Computed values

crystal  symmetry  case  functional  result
Ca10Si6F  I-42m  (101) surface, ending in Ca over SiF  r2SCAN  work function 2.8 eV
orthorhombic barium disilicate  -  point defect Vac_Ba⁰, Ba-rich  r2SCAN  unrelaxed formation energy 12.54 eV; change of net moment 2 μB